DFT results

Task: estimate the derived from perturbation theory for the dielectric response (r²SCAN) result for Cs2Pd3Se4 (No. 69).
Answer: largest principal refractive index 2.78 and mean Born charge of Pd 0.45 e

Task: estimate the r2SCAN result for Li2PtSi2 (No. 141).
Answer: net moment 0.00 μB/atom